Computed values

Ag3Pt in Pm-3m by r2SCAN + SOC (remark: not checked against measurements) → squared Drude plasma energy 45.0 eV²
Pd2Nb in Immm by r2SCAN + SOC (remark: not checked against measurements) → aa component of the squared intraband plasma frequency, (ħω_p,aa)² 49.8 eV², ħ²ω_p² (Drude, E ∥ b) 37.2 eV², cc component of the squared intraband plasma frequency, (ħω_p,cc)² 19.6 eV²
LuSi in Cmcm by RPBE (remark: not checked against measurements) → aa component of the squared intraband plasma frequency, (ħω_p,aa)² 5.63 eV², ħ²ω_p² (Drude, E ∥ b) 8.95 eV², cc component of the squared intraband plasma frequency, (ħω_p,cc)² 35.1 eV²
In in I4/mmm by r2SCAN + SOC (remark: not checked against measurements) → aa component of the squared intraband plasma frequency, (ħω_p,aa)² 109 eV², cc component of the squared intraband plasma frequency, (ħω_p,cc)² 115 eV²
Cu2Sb in P4/nmm by DFT (r2SCAN) (remark: not checked against measurements) → aa component of the squared intraband plasma frequency, (ħω_p,aa)² 47.7 eV², cc component of the squared intraband plasma frequency, (ħω_p,cc)² 32.5 eV²
Ru3ScC in Pm-3m by RPBE (remark: not checked against measurements) → squared Drude plasma energy 16.2 eV²
211 MAX phase AlNb2C by DFT (PBEsol) (remark: not checked against measurements) → aa component of the squared intraband plasma frequency, (ħω_p,aa)² 28.6 eV², cc component of the squared intraband plasma frequency, (ħω_p,cc)² 6.37 eV²
CrB-type AlHf by DFT (r2SCAN) (remark: not checked against measurements) → aa component of the squared intraband plasma frequency, (ħω_p,aa)² 42.6 eV², ħ²ω_p² (Drude, E ∥ b) 12.7 eV², cc component of the squared intraband plasma frequency, (ħω_p,cc)² 14.6 eV²
A15 Mo3Ge by DFT (r2SCAN) (remark: not checked against measurements) → squared Drude plasma energy 33.8 eV²
B20 AlPt by DFT (r2SCAN) (remark: not checked against measurements) → squared Drude plasma energy 8.10 eV²
In3Mg in Pm-3m by DFT (PBEsol) (remark: not checked against measurements) → squared Drude plasma energy 75.7 eV²
Pd2YSi2 in I4/mmm by DFT (r2SCAN) (remark: not checked against measurements) → aa component of the squared intraband plasma frequency, (ħω_p,aa)² 22.3 eV², cc component of the squared intraband plasma frequency, (ħω_p,cc)² 48.2 eV²